Compound; Method; Result
cubic lanthanum zirconate (110) grown on cubic ScNiSb(110); r2SCAN+rVV10 with HSE06 band edges; "valence offset (film less substrate) -3.89 eV; conduction offset (film less substrate) 1.30 eV"
P4/nmm LaOF(001) on Fm-3m BaSe(100); r2SCAN+rVV10 with HSE06 band edges; "valence offset (film less substrate) -2.22 eV; conduction offset (film less substrate) 1.50 eV"
tetragonal AgLaOS(001) on top of cubic lithium antimonide (100); r2SCAN+rVV10; "work of separation 1.71 J/m²; shortest distance across 2.25 Å; interface dipole 2.27 eV"
orthorhombic barium titanate (010) grown on cubic strontium fluoride (110); r2SCAN+rVV10 with HSE06 band edges; "valence offset (film less substrate) 3.02 eV; conduction offset (film less substrate) -2.54 eV"